Compound; Space group; Theory; Debye temperature ΘD from the average sound velocity [K]
Mg-Pt-Pd compound MgPtPd2; P4/mmm; HSE06 hybrid DFT; 278.6